Relaxed structures from a DFT study of these cases:
- interstitial O in Ni2Si (Pnma)
- interstitial O next to a vacancy of Si in Ni2Si (Pnma)
- interstitial O next to a vacancy of Ni in Ni2Si (Pnma)
- off-center O on Ni's site in Ni2Si (Pnma)

They can include metastable forms and reference structures, such as a clean host or a free molecule. Learned potentials proposed many of the starting structures, and made any amorphous part.

A periodic cell (Ni128OSi64), relaxed in r2SCAN:
193
Lattice="0 0 -14.0234 -9.8574 -7.398 -7.0117 -9.8574 7.398 7.0117" pbc="T T T"
Ni -10.664 -6.477 -17.939
Ni -9.002 -4.619 -17.103
Si -11.274 -4.62 -16.728
Si -6.363 -4.619 -16.725
Ni -12.529 -2.776 -16.09
Ni -7.607 -2.765 -16.084
Ni -10.055 -6.467 -15.474
Ni -14.997 -2.777 -15.467
Ni -10.065 -2.767 -15.469
Ni -5.16 -2.814 -15.483
Si -8.824 -4.619 -14.82
Si -13.762 -0.927 -14.824
Si -8.82 -0.922 -14.829
Si -4.055 -0.936 -14.822
Ni -11.477 -4.615 -14.456
Ni -1.883 -0.978 -14.509
Ni -6.554 -4.632 -14.437
Ni -16.358 -0.921 -14.425
Ni -11.488 -0.922 -14.444
Ni -6.537 -0.926 -14.44
Ni -13.159 -2.776 -13.61
Ni -8.231 -2.769 -13.609
Si -10.885 -6.473 -13.272
Si -15.834 -2.779 -13.206
Si -10.889 -2.768 -13.227
Si -5.959 -2.783 -13.22
Ni -9.656 -4.617 -12.582
Ni -14.551 -0.957 -12.553
Ni -9.645 -0.92 -12.583
Ni -4.728 -0.933 -12.546
Ni -12.127 -4.608 -11.991
Ni -7.187 -4.623 -11.969
Ni -12.103 -0.919 -11.962
Ni -7.184 -0.92 -11.965
Ni -2.251 -0.908 -11.963
Ni -17 -0.926 -11.938
Si -13.348 -2.77 -11.322
Si -8.42 -2.757 -11.33
Si -18.245 0.922 -11.28
Si -13.347 0.921 -11.314
Si -8.428 0.927 -11.319
Si -3.513 0.93 -11.322
Ni -10.747 -6.474 -11.029
Ni -15.62 -2.782 -10.921
Ni -10.7 -2.766 -10.943
Ni -5.769 -2.774 -10.938
Ni -15.62 0.929 -10.925
Ni -10.698 0.923 -10.934
Ni -5.777 0.925 -10.939
Ni -8.981 -4.578 -10.12
Ni -13.937 -0.928 -10.086
Ni -9.015 -0.921 -10.098
Ni -4.083 -0.924 -10.092
Ni -13.948 2.761 -10.097
Ni -9.025 2.773 -10.094
Ni -4.085 2.776 -10.098
Si -11.306 -4.618 -9.758
Si -6.371 -4.618 -9.723
Si -16.21 -0.926 -9.695
Si -11.286 -0.926 -9.71
Si -6.356 -0.92 -9.722
Si -1.408 -0.936 -9.732
Si -11.29 2.772 -9.713
Si -6.35 2.767 -9.716
Ni -12.525 -2.78 -9.068
Ni -7.594 -2.755 -9.063
Ni -12.529 0.92 -9.064
Ni -7.606 0.927 -9.071
Ni -2.661 0.921 -9.089
Ni -12.555 4.595 -9.086
Ni -7.606 4.601 -9.092
Ni -17.441 0.94 -9.037
Ni -10.092 -6.307 -8.74
Ni -10.061 -2.785 -8.463
Ni -5.131 -2.758 -8.466
Ni -10.069 0.926 -8.459
Ni -5.138 0.934 -8.461
Ni -10.084 4.662 -8.457
Ni -14.989 -2.773 -8.441
Ni -14.991 0.908 -8.443
Si -8.792 -4.639 -7.804
Si -13.737 -0.932 -7.803
Si -8.832 -0.927 -7.813
Si -3.891 -0.918 -7.816
Si -13.754 2.755 -7.813
Si -8.85 2.792 -7.808
Si -3.89 2.777 -7.821
Ni -1.617 -0.932 -7.451
Ni -11.466 -4.647 -7.432
Ni -6.498 -4.597 -7.437
Ni -16.411 -0.93 -7.416
Ni -11.463 -0.932 -7.425
Ni -6.558 -0.915 -7.44
Ni -11.48 2.778 -7.431
Ni -6.571 2.782 -7.437
Ni -13.143 -2.782 -6.587
Ni -8.235 -2.778 -6.593
Ni -18.098 0.932 -6.572
Ni -13.156 0.915 -6.584
Ni -8.252 0.932 -6.598
Ni -3.304 0.93 -6.608
Ni -13.217 4.597 -6.587
Ni -8.249 4.647 -6.591
Si -15.825 -2.777 -6.203
Si -10.865 -2.792 -6.215
Si -5.96 -2.755 -6.21
Si -15.824 0.918 -6.208
Si -10.882 0.927 -6.21
Si -5.978 0.932 -6.22
Si -10.923 4.639 -6.219
Si -11.026 -6.454 -6.115
Ni -9.631 -4.662 -5.566
Ni -14.576 -0.934 -5.563
Ni -9.646 -0.926 -5.565
Ni -4.724 -0.908 -5.58
Ni -14.584 2.758 -5.557
Ni -9.654 2.785 -5.561
Ni -4.726 2.773 -5.582
Ni -9.623 6.307 -5.284
Ni -12.109 -0.927 -4.952
Ni -7.186 -0.92 -4.96
Ni -2.274 -0.94 -4.986
Ni -12.121 2.755 -4.96
Ni -7.19 2.78 -4.955
Ni -12.108 -4.601 -4.932
Ni -7.16 -4.595 -4.938
Ni -17.054 -0.921 -4.934
Si -13.364 -2.767 -4.308
Si -8.424 -2.772 -4.31
Si -18.307 0.936 -4.291
Si -13.359 0.92 -4.302
Si -8.429 0.926 -4.314
Si -3.504 0.926 -4.328
Si -13.344 4.618 -4.3
Si -8.409 4.618 -4.265
Ni -15.629 -2.776 -3.925
Ni -10.69 -2.773 -3.929
Ni -5.766 -2.761 -3.926
Ni -15.631 0.924 -3.931
Ni -10.699 0.921 -3.925
Ni -5.777 0.928 -3.937
Ni -10.734 4.578 -3.903
Ni -13.938 -0.925 -3.084
Ni -9.016 -0.923 -3.09
Ni -4.095 -0.929 -3.099
Ni -13.946 2.774 -3.085
Ni -9.014 2.766 -3.08
Ni -4.094 2.782 -3.102
Ni -8.968 6.474 -2.994
Si -16.202 -0.93 -2.701
Si -11.287 -0.927 -2.704
Si -6.368 -0.921 -2.709
Si -1.469 -0.922 -2.743
Si -11.295 2.757 -2.693
Si -6.367 2.77 -2.702
Ni -17.463 0.908 -2.06
Ni -12.531 0.92 -2.058
Ni -7.612 0.919 -2.061
Ni -2.715 0.926 -2.086
Ni -12.527 4.623 -2.055
Ni -7.588 4.608 -2.033
Ni -14.987 0.933 -1.477
Ni -5.164 0.957 -1.471
Ni -10.07 0.92 -1.441
Ni -10.058 4.617 -1.442
Si -13.756 2.783 -0.804
Si -8.826 2.768 -0.796
Si -3.881 2.779 -0.818
Si -8.829 6.473 -0.751
Ni -11.483 2.769 -0.414
Ni -6.556 2.776 -0.414
O 0 0 0
Ni -13.178 0.926 0.417
Ni -8.227 0.922 0.421
Ni -3.357 0.921 0.402
Ni -13.161 4.632 0.414
Ni -8.238 4.615 0.433
Ni -17.832 0.978 0.486
Si -15.66 0.936 0.799
Si -10.895 0.922 0.805
Si -5.953 0.927 0.8
Si -10.891 4.619 0.796
Ni -9.65 2.767 1.446
Ni -4.718 2.777 1.443
Ni -14.555 2.814 1.46
Ni -9.66 6.467 1.45
Ni -12.108 2.765 2.061
Ni -7.186 2.776 2.067
Si -13.352 4.619 2.701
Si -8.441 4.62 2.705
Ni -10.712 4.619 3.079
Ni -9.05 6.477 3.915
Si -8.689 6.454 6.115

A periodic cell (Ni128OSi63), relaxed in r2SCAN:
192
Lattice="0 0 -14.0234 -9.8574 -7.398 -7.0117 -9.8574 7.398 7.0117" pbc="T T T"
Ni -10.703 -6.481 -17.945
Ni -9.014 -4.627 -17.111
Si -11.291 -4.627 -16.727
Si -6.396 -4.631 -16.723
Ni -12.53 -2.77 -16.081
Ni -7.617 -2.774 -16.073
Ni -10.059 -6.461 -15.473
Ni -14.993 -2.774 -15.471
Ni -10.071 -2.768 -15.461
Ni -5.156 -2.778 -15.465
Si -8.822 -4.618 -14.825
Si -13.753 -0.915 -14.827
Si -8.821 -0.924 -14.825
Si -3.903 -0.927 -14.829
Ni -11.488 -4.608 -14.445
Ni -6.552 -4.626 -14.436
Ni -16.403 -0.921 -14.448
Ni -11.481 -0.911 -14.438
Ni -6.548 -0.922 -14.436
Ni -1.627 -0.927 -14.447
Ni -13.171 -2.769 -13.603
Ni -8.231 -2.768 -13.596
Si -10.877 -6.434 -13.23
Si -15.818 -2.775 -13.226
Si -10.899 -2.763 -13.218
Si -5.96 -2.774 -13.213
Ni -9.641 -4.604 -12.575
Ni -14.577 -0.917 -12.58
Ni -9.645 -0.913 -12.58
Ni -4.716 -0.926 -12.573
Ni -12.112 -4.62 -11.961
Ni -7.177 -4.624 -11.953
Ni -17.041 -0.932 -11.972
Ni -12.112 -0.921 -11.961
Ni -7.177 -0.919 -11.954
Ni -2.252 -0.928 -11.965
Si -13.353 -2.772 -11.319
Si -8.422 -2.769 -11.313
Si -18.285 0.923 -11.327
Si -13.386 0.914 -11.317
Si -8.433 0.939 -11.332
Si -3.478 0.918 -11.311
Ni -10.689 -6.471 -10.942
Ni -15.622 -2.775 -10.943
Ni -10.698 -2.771 -10.937
Ni -5.762 -2.774 -10.926
Ni -15.65 0.92 -10.937
Ni -10.693 0.918 -10.935
Ni -5.751 0.924 -10.934
Ni -9.011 -4.624 -10.098
Ni -13.951 -0.93 -10.094
Ni -9.011 -0.917 -10.098
Ni -4.081 -0.93 -10.091
Ni -13.992 2.759 -10.086
Ni -9.018 2.776 -10.091
Ni -4.067 2.766 -10.091
Si -11.291 -4.629 -9.718
Si -6.351 -4.623 -9.711
Si -16.221 -0.93 -9.717
Si -11.287 -0.922 -9.713
Si -6.35 -0.924 -9.713
Si -1.414 -0.936 -9.703
Si -11.294 2.783 -9.738
Si -6.342 2.774 -9.713
Ni -12.532 -2.774 -9.071
Ni -7.595 -2.772 -9.069
Ni -17.466 0.913 -9.067
Ni -12.536 0.93 -9.08
Ni -7.593 0.928 -9.076
Ni -2.658 0.904 -9.052
Ni -12.557 4.627 -9.091
Ni -7.6 4.621 -9.091
Ni -10.069 -6.478 -8.463
Ni -14.998 -2.784 -8.454
Ni -10.068 -2.774 -8.462
Ni -15.003 0.919 -8.455
Ni -10.067 0.928 -8.457
Ni -10.081 4.628 -8.514
Ni -5.109 -2.774 -8.422
Ni -5.124 0.902 -8.449
Si -8.832 -4.628 -7.815
Si -13.754 -0.927 -7.813
Si -8.832 -0.921 -7.814
Si -3.827 -0.948 -7.805
Si -13.756 2.775 -7.814
Si -8.823 2.778 -7.817
Si -3.902 2.768 -7.805
Si -8.823 6.467 -7.825
Ni -11.474 -4.626 -7.432
Ni -6.564 -4.62 -7.439
Ni -1.533 -0.954 -7.409
Ni -16.405 -0.924 -7.43
Ni -11.481 -0.924 -7.432
Ni -6.564 -0.932 -7.44
Ni -11.478 2.778 -7.448
Ni -6.543 2.768 -7.434
Ni -13.163 -2.776 -6.59
Ni -8.258 -2.775 -6.595
Ni -18.084 0.931 -6.598
Ni -13.164 0.926 -6.596
Ni -8.233 0.927 -6.595
Ni -3.294 0.917 -6.582
Ni -13.16 4.624 -6.599
Ni -8.238 4.624 -6.605
Si -10.89 -6.477 -6.21
Si -15.803 -2.781 -6.214
Si -10.888 -2.773 -6.21
Si -5.993 -2.78 -6.208
Si -15.818 0.922 -6.203
Si -10.893 0.929 -6.213
Si -5.958 0.915 -6.212
Si -10.879 4.621 -6.236
Ni -9.65 -4.628 -5.565
Ni -4.734 -0.958 -5.598
Ni -14.568 -0.925 -5.564
Ni -9.651 -0.919 -5.567
Ni -14.572 2.775 -5.564
Ni -9.645 2.774 -5.572
Ni -4.72 2.769 -5.562
Ni -9.647 6.471 -5.576
Ni -12.107 -4.625 -4.953
Ni -7.188 -4.63 -4.965
Ni -12.108 -0.923 -4.951
Ni -7.192 -0.92 -4.963
Ni -12.109 2.771 -4.958
Ni -7.184 2.78 -4.959
Ni -17.027 -0.933 -4.944
Ni -2.339 -0.879 -4.877
Si -13.344 -2.775 -4.303
Si -8.425 -2.775 -4.309
Si -18.286 0.916 -4.32
Si -13.35 0.928 -4.308
Si -8.425 0.929 -4.309
Si -3.531 0.938 -4.297
Si -13.351 4.62 -4.313
Si -8.429 4.619 -4.31
Ni -10.703 4.619 -3.956
Ni -15.61 -2.775 -3.928
Ni -10.697 -2.775 -3.922
Ni -5.815 -2.778 -3.921
Ni -15.62 0.925 -3.921
Ni -10.698 0.931 -3.927
Ni -5.795 0.928 -3.925
Ni -13.941 -0.924 -3.086
Ni -9.013 -0.922 -3.089
Ni -4.141 -0.924 -3.08
Ni -13.941 2.775 -3.079
Ni -8.995 2.769 -3.079
Ni -4.089 2.777 -3.08
Ni -9.003 6.475 -3.1
Si -16.21 -0.925 -2.704
Si -11.286 -0.923 -2.703
Si -6.394 -0.92 -2.702
Si -1.412 -0.935 -2.697
Si -11.273 2.779 -2.692
Si -6.366 2.779 -2.704
Ni -17.455 0.924 -2.065
Ni -12.527 0.925 -2.066
Ni -7.607 0.93 -2.051
Ni -2.679 0.912 -2.061
Ni -12.518 4.624 -2.065
Ni -7.593 4.626 -2.062
Ni -10.037 4.63 -1.556
Ni -10.062 0.912 -1.46
Ni -5.144 0.933 -1.445
Ni -14.982 0.95 -1.436
Si -13.674 2.797 -0.794
Si -3.89 2.772 -0.798
Si -8.831 6.446 -0.803
Si -8.916 2.81 -0.744
Ni -11.415 2.794 -0.413
Ni -6.583 2.767 -0.426
Ni -18.096 0.92 0.411
Ni -13.154 0.931 0.422
Ni -8.225 0.924 0.41
Ni -3.306 0.92 0.421
Ni -13.021 4.603 0.446
Ni -8.187 4.62 0.419
Si -15.82 0.932 0.798
Si -5.96 0.931 0.805
Si -10.882 0.953 0.799
O -11.114 5.24 1.144
Ni -14.575 2.792 1.421
Ni -9.618 6.496 1.421
Ni -9.624 2.751 1.494
Ni -4.709 2.77 1.45
Ni -12.14 2.706 2.081
Ni -7.159 2.777 2.072
Si -13.419 4.594 2.709
Si -8.466 4.611 2.679
Ni -10.763 4.597 2.998
Ni -9.011 6.465 3.914

A periodic cell (Ni128OSi63), relaxed in r2SCAN:
192
Lattice="0 0 -14.0234 -9.8574 -7.398 -7.0117 -9.8574 7.398 7.0117" pbc="T T T"
Ni -10.695 -6.475 -17.947
Ni -9.021 -4.625 -17.11
Si -11.293 -4.631 -16.719
Si -6.358 -4.615 -16.733
Ni -12.529 -2.774 -16.07
Ni -7.606 -2.774 -16.093
Ni -10.068 -6.485 -15.46
Ni -14.997 -2.774 -15.465
Ni -10.07 -2.774 -15.468
Ni -5.151 -2.774 -15.462
Si -8.831 -4.626 -14.827
Si -13.749 -0.928 -14.82
Si -8.831 -0.922 -14.827
Si -3.894 -0.925 -14.829
Ni -1.618 -0.924 -14.452
Ni -11.475 -4.63 -14.434
Ni -6.557 -4.624 -14.447
Ni -16.414 -0.929 -14.446
Ni -11.475 -0.919 -14.434
Ni -6.557 -0.924 -14.447
Ni -13.159 -2.774 -13.593
Ni -8.244 -2.774 -13.606
Si -10.899 -6.495 -13.219
Si -15.824 -2.774 -13.22
Si -10.885 -2.774 -13.219
Si -5.973 -2.774 -13.221
Ni -9.649 -4.633 -12.581
Ni -14.58 -0.929 -12.573
Ni -9.649 -0.915 -12.581
Ni -4.722 -0.928 -12.584
Ni -12.113 -4.622 -11.956
Ni -7.187 -4.633 -11.969
Ni -17.043 -0.925 -11.966
Ni -12.113 -0.926 -11.956
Ni -7.187 -0.915 -11.969
Ni -2.256 -0.931 -11.97
Si -13.359 -2.774 -11.313
Si -8.419 -2.774 -11.32
Si -18.278 0.928 -11.32
Si -13.377 0.914 -11.311
Si -8.429 0.949 -11.333
Si -3.49 0.92 -11.318
Ni -10.688 -6.461 -10.931
Ni -15.635 -2.774 -10.938
Ni -10.689 -2.774 -10.936
Ni -5.797 -2.774 -10.935
Ni -15.644 0.924 -10.936
Ni -10.688 0.913 -10.931
Ni -5.77 0.933 -10.94
Ni -9.004 -4.632 -10.103
Ni -13.955 -0.929 -10.093
Ni -9.004 -0.916 -10.103
Ni -4.11 -0.912 -10.103
Ni -13.946 2.782 -10.098
Ni -9.042 2.785 -10.095
Ni -4.065 2.767 -10.092
Si -11.281 -4.622 -9.711
Si -6.376 -4.632 -9.718
Si -16.228 -0.925 -9.714
Si -11.281 -0.927 -9.711
Si -6.376 -0.916 -9.718
Si -1.432 -0.923 -9.734
Si -11.309 2.778 -9.735
Si -6.344 2.785 -9.716
Ni -12.53 -2.774 -9.072
Ni -7.604 -2.774 -9.067
Ni -17.462 0.928 -9.071
Ni -12.534 0.922 -9.073
Ni -7.607 0.942 -9.079
Ni -2.669 0.904 -9.055
Ni -7.611 4.624 -9.118
Ni -12.546 4.624 -9.044
Ni -10.068 -6.468 -8.454
Ni -14.996 -2.774 -8.459
Ni -10.065 -2.774 -8.454
Ni -5.132 -2.774 -8.46
Ni -14.997 0.928 -8.461
Ni -10.068 0.92 -8.454
Ni -5.143 0.937 -8.46
Ni -10.074 4.624 -8.465
Si -8.82 -4.624 -7.816
Si -13.756 -0.923 -7.811
Si -8.82 -0.925 -7.816
Si -3.912 -0.916 -7.815
Si -13.752 2.775 -7.817
Si -8.828 2.777 -7.819
Si -3.891 2.777 -7.809
Si -8.828 6.47 -7.819
Ni -11.483 -4.622 -7.43
Ni -6.546 -4.627 -7.433
Ni -1.607 -0.971 -7.425
Ni -16.394 -0.92 -7.427
Ni -11.483 -0.927 -7.43
Ni -6.546 -0.921 -7.433
Ni -11.476 2.773 -7.441
Ni -6.557 2.778 -7.434
Ni -13.167 -2.774 -6.59
Ni -8.22 -2.774 -6.591
Ni -18.072 0.93 -6.599
Ni -13.163 0.928 -6.593
Ni -8.234 0.927 -6.594
Ni -3.314 0.93 -6.589
Ni -13.162 4.624 -6.597
Ni -8.234 4.624 -6.604
Si -10.889 -6.475 -6.21
Si -15.789 -2.774 -6.206
Si -10.891 -2.774 -6.207
Si -5.935 -2.774 -6.216
Si -15.812 0.924 -6.209
Si -10.889 0.927 -6.21
Si -5.962 0.928 -6.211
Si -10.89 4.624 -6.217
Ni -9.644 -4.623 -5.57
Ni -14.563 -0.917 -5.555
Ni -9.644 -0.926 -5.57
Ni -4.721 -0.917 -5.566
Ni -14.58 2.778 -5.572
Ni -9.647 2.776 -5.566
Ni -4.723 2.779 -5.562
Ni -9.647 6.471 -5.566
Ni -12.103 -4.631 -4.952
Ni -7.18 -4.611 -4.95
Ni -12.103 -0.918 -4.952
Ni -7.18 -0.937 -4.95
Ni -12.114 2.781 -4.958
Ni -7.186 2.775 -4.955
Ni -17.025 -0.956 -4.934
Ni -2.268 -0.846 -4.941
Si -13.323 -2.774 -4.299
Si -8.438 -2.774 -4.312
Si -18.287 0.9 -4.321
Si -13.348 0.93 -4.306
Si -8.421 0.922 -4.309
Si -3.519 0.935 -4.299
Si -13.395 4.624 -4.336
Si -8.419 4.624 -4.312
Ni -15.579 -2.774 -3.927
Ni -10.709 -2.774 -3.919
Ni -5.718 -2.774 -3.937
Ni -15.628 0.917 -3.928
Ni -10.695 0.926 -3.924
Ni -5.787 0.925 -3.924
Ni -10.68 4.624 -3.932
Ni -13.922 -0.918 -3.08
Ni -9.021 -0.924 -3.087
Ni -4.089 -0.933 -3.086
Ni -13.967 2.761 -3.091
Ni -9.009 2.773 -3.08
Ni -4.097 2.779 -3.081
Ni -9.009 6.475 -3.08
Si -16.201 -0.936 -2.705
Si -11.293 -0.918 -2.695
Si -6.358 -0.934 -2.709
Si -1.452 -0.929 -2.723
Si -11.289 2.772 -2.722
Si -6.37 2.775 -2.702
Ni -12.569 4.624 -2.173
Ni -17.464 0.907 -2.067
Ni -7.605 0.921 -2.059
Ni -2.677 0.927 -2.061
Ni -7.605 4.624 -2.06
Ni -12.526 0.946 -2.043
Ni -15 0.912 -1.448
Ni -10.068 0.936 -1.436
Ni -5.14 0.922 -1.45
Ni -10.075 4.624 -1.445
Si -13.769 2.765 -0.804
Si -8.822 2.789 -0.771
Si -3.898 2.773 -0.799
Si -8.822 6.459 -0.771
Ni -11.464 2.821 -0.413
Ni -6.536 2.769 -0.416
O -11.193 4.624 0.166
Ni -18.092 0.923 0.418
Ni -13.171 0.92 0.423
Ni -8.215 0.919 0.413
Ni -3.306 0.922 0.419
Ni -13.135 4.624 0.398
Ni -8.172 4.624 0.42
Si -15.819 0.922 0.801
Si -10.899 0.946 0.805
Si -5.954 0.926 0.803
Ni -14.579 2.766 1.446
Ni -9.623 2.743 1.472
Ni -4.706 2.767 1.457
Ni -9.623 6.505 1.472
Ni -12.126 2.695 2.07
Ni -7.168 2.806 2.077
Si -8.558 4.624 2.644
Si -13.263 4.624 2.689
Ni -10.788 4.624 3.063
Ni -9.042 6.463 3.929

A periodic cell (Ni128OSi63), relaxed in r2SCAN:
192
Lattice="0 0 -14.0234 -9.8574 -7.398 -7.0117 -9.8574 7.398 7.0117" pbc="T T T"
Ni -10.695 -6.474 -17.955
Ni -9.017 -4.619 -17.114
Si -11.288 -4.625 -16.728
Si -6.354 -4.612 -16.732
Ni -12.533 -2.779 -16.077
Ni -7.602 -2.77 -16.097
Ni -10.065 -6.458 -15.487
Ni -14.996 -2.777 -15.46
Ni -10.071 -2.774 -15.47
Ni -5.147 -2.77 -15.46
Si -8.826 -4.619 -14.83
Si -13.756 -0.926 -14.823
Si -8.834 -0.922 -14.829
Si -3.893 -0.924 -14.827
Ni -1.616 -0.92 -14.459
Ni -11.476 -4.63 -14.44
Ni -6.555 -4.618 -14.445
Ni -16.409 -0.924 -14.44
Ni -11.483 -0.927 -14.443
Ni -6.562 -0.921 -14.445
Ni -13.163 -2.778 -13.598
Ni -8.241 -2.773 -13.608
Si -10.874 -6.497 -13.235
Si -15.817 -2.776 -13.218
Si -10.889 -2.777 -13.222
Si -5.971 -2.769 -13.218
Ni -9.647 -4.632 -12.58
Ni -14.576 -0.927 -12.574
Ni -9.648 -0.927 -12.576
Ni -4.726 -0.92 -12.582
Ni -12.109 -4.619 -11.966
Ni -7.185 -4.626 -11.96
Ni -17.039 -0.926 -11.968
Ni -12.115 -0.934 -11.963
Ni -7.188 -0.916 -11.961
Ni -2.264 -0.914 -11.975
Si -13.357 -2.774 -11.314
Si -8.426 -2.775 -11.322
Si -18.275 0.935 -11.324
Si -13.371 0.911 -11.308
Si -8.426 0.94 -11.304
Si -3.499 0.926 -11.321
Ni -10.71 -6.467 -10.939
Ni -15.628 -2.776 -10.938
Ni -10.696 -2.776 -10.937
Ni -5.775 -2.771 -10.939
Ni -15.639 0.926 -10.934
Ni -10.708 0.893 -10.92
Ni -5.768 0.927 -10.925
Ni -9.017 -4.629 -10.102
Ni -13.959 -0.928 -10.091
Ni -9.009 -0.924 -10.096
Ni -4.094 -0.917 -10.096
Ni -13.947 2.779 -10.088
Ni -4.083 2.773 -10.093
Ni -9.009 2.779 -10.036
Si -11.289 2.784 -9.752
Si -11.29 -4.622 -9.713
Si -6.364 -4.625 -9.717
Si -16.239 -0.926 -9.712
Si -11.29 -0.934 -9.709
Si -6.363 -0.924 -9.71
Si -1.435 -0.924 -9.725
Si -6.351 2.781 -9.701
Ni -12.535 -2.774 -9.07
Ni -7.607 -2.779 -9.076
Ni -17.459 0.942 -9.063
Ni -12.531 0.93 -9.073
Ni -7.591 0.924 -9.061
Ni -2.673 0.929 -9.079
Ni -7.599 4.64 -9.079
Ni -12.537 4.615 -9.046
Ni -10.066 -6.461 -8.456
Ni -15.002 -2.763 -8.463
Ni -10.067 -2.779 -8.452
Ni -5.141 -2.753 -8.468
Ni -15.001 0.925 -8.453
Ni -10.058 0.919 -8.453
Ni -10.066 4.625 -8.475
Ni -5.127 0.905 -8.444
Si -8.811 -4.621 -7.818
Si -13.755 -0.92 -7.812
Si -8.818 -0.931 -7.815
Si -3.832 -0.942 -7.804
Si -13.753 2.775 -7.811
Si -8.818 2.778 -7.788
Si -3.894 2.769 -7.81
Si -8.828 6.475 -7.806
Ni -11.476 2.771 -7.454
Ni -11.491 -4.622 -7.433
Ni -6.534 -4.617 -7.431
Ni -16.419 -0.909 -7.43
Ni -11.483 -0.927 -7.433
Ni -6.552 -0.929 -7.425
Ni -1.579 -0.936 -7.431
Ni -6.543 2.77 -7.422
Ni -13.179 -2.774 -6.59
Ni -8.209 -2.776 -6.591
Ni -18.083 0.937 -6.593
Ni -13.164 0.929 -6.593
Ni -8.224 0.917 -6.589
Ni -3.292 0.927 -6.591
Ni -13.167 4.627 -6.59
Ni -8.229 4.629 -6.586
Si -10.891 -6.472 -6.215
Si -15.764 -2.761 -6.203
Si -10.899 -2.777 -6.212
Si -5.925 -2.771 -6.213
Si -15.821 0.929 -6.205
Si -10.892 0.925 -6.219
Si -5.956 0.919 -6.206
Si -10.887 4.625 -6.249
Ni -9.642 -4.619 -5.578
Ni -14.568 -0.907 -5.558
Ni -9.643 -0.931 -5.578
Ni -4.706 -0.917 -5.566
Ni -14.582 2.78 -5.569
Ni -9.651 2.771 -5.58
Ni -4.716 2.769 -5.56
Ni -9.649 6.477 -5.569
Ni -12.106 -4.627 -4.953
Ni -12.108 -0.926 -4.961
Ni -2.247 -0.885 -4.999
Ni -12.122 2.772 -4.971
Ni -7.175 -4.61 -4.948
Ni -17.031 -0.926 -4.919
Ni -7.172 -0.937 -4.937
Ni -7.186 2.771 -4.94
Si -13.338 -2.775 -4.302
Si -8.438 -2.773 -4.316
Si -18.299 0.911 -4.315
Si -13.345 0.928 -4.306
Si -8.437 0.912 -4.319
Si -3.486 0.921 -4.305
Si -13.36 4.628 -4.312
Si -8.437 4.631 -4.299
Ni -10.725 4.628 -3.987
Ni -15.598 -2.77 -3.919
Ni -10.708 -2.775 -3.927
Ni -5.705 -2.776 -3.938
Ni -15.617 0.928 -3.924
Ni -10.712 0.926 -3.938
Ni -5.757 0.918 -3.925
Ni -13.931 -0.925 -3.084
Ni -9.033 -0.932 -3.091
Ni -4.06 -0.938 -3.091
Ni -13.954 2.774 -3.088
Ni -9.04 2.769 -3.115
Ni -4.08 2.772 -3.085
Ni -8.984 6.499 -3.091
Si -16.2 -0.923 -2.696
Si -11.302 -0.923 -2.708
Si -6.325 -0.942 -2.706
Si -1.463 -0.932 -2.733
Si -11.309 2.781 -2.715
Si -6.345 2.766 -2.7
Ni -17.462 0.921 -2.067
Ni -12.539 0.924 -2.061
Ni -7.602 0.891 -2.088
Ni -2.674 0.924 -2.057
Ni -12.565 4.624 -2.068
Ni -7.614 4.595 -2.057
Ni -10.102 4.76 -1.645
Ni -10.076 0.92 -1.468
Ni -15.001 0.927 -1.445
Ni -5.142 0.923 -1.438
Si -8.719 2.723 -0.91
Si -13.785 2.792 -0.787
Si -3.907 2.775 -0.8
Si -8.873 6.475 -0.752
Ni -11.587 2.767 -0.421
Ni -6.531 2.779 -0.402
O -9.838 3.643 -0.032
Ni -18.084 0.93 0.418
Ni -13.176 0.916 0.425
Ni -8.252 0.931 0.418
Ni -3.306 0.926 0.419
Ni -13.137 4.624 0.438
Ni -8.114 4.676 0.478
Si -15.814 0.926 0.804
Si -10.888 0.928 0.788
Si -5.982 0.927 0.819
Ni -14.572 2.768 1.461
Ni -4.711 2.761 1.46
Ni -9.638 6.49 1.49
Ni -9.674 2.692 1.68
Ni -12.134 2.704 2.062
Ni -7.169 2.801 2.094
Si -13.25 4.617 2.688
Si -8.513 4.638 2.72
Ni -10.782 4.64 3.041
Ni -9.048 6.48 3.947
